gas-phase reaction Ti(N(CH3)2)4 + Si(NH2)4 → Ti(N(CH3)2)3(NH2) + Si(NH2)3(N(CH3)2), second reactant: a molecular model of an amino group; surface modeled: silicon nitride
functional: PBE0-D3(BJ)//ωB97X-D3(BJ)
remark: not checked against measurements
H(products) − H(reactants) at 298 K: 15.1 kJ/mol

the gas-phase protolysis NbBr5 + (CH3)2NNH2 → Nb(CH3N(CH3)NH)Br4 + HBr
functional: PBE0-D3(BJ)//ωB97X-D3(BJ)
remark: the same calculation in ωB97M-V missed its lab check on transition metals' reaction enthalpies
H(products) − H(reactants) at 298 K: -35.1 kJ/mol

protolytic elimination of CH4 from AlH(CH3)2 + PH3 to form AlH(CH3)(PH2) in the gas phase
functional: CCSD(T)//ωB97X-D3(BJ)
H(products) − H(reactants) at 298 K: -50.1 kJ/mol

gas-phase ligand-exchange reaction HfI4 + In(CH3)3 → Hf(CH3)I3 + In(CH3)2I
functional: ωB97M-V//ωB97X-D3(BJ)
remark: not checked against measurements
H(products) − H(reactants) at 298 K: -14.5 kJ/mol
Gibbs free energy of the products relative to the reactants at 100 °C and 1 bar: -20.6 kJ/mol
Gibbs free energy of the products relative to the reactants at 200 °C and 1 bar: -22.9 kJ/mol
Gibbs free energy of the products relative to the reactants at 300 °C and 1 bar: -25.5 kJ/mol
Gibbs free energy of the products relative to the reactants at 400 °C and 1 bar: -28.2 kJ/mol